Calculations on CSi3 (R-3m, #166) with DFT-LDA (remark: doubtful) yield a density of states within about 0.4 eV of the Fermi energy of 0.177 states/eV per atom.
Calculations on substitutional As on the P site (site 1 of 3) in NaGe3P3 (Pmc2_1, #26) (substitution level 1/12) with PET-MAD-S 1.6 (machine-learned potential) yield an energy of substitution of 0.1 eV.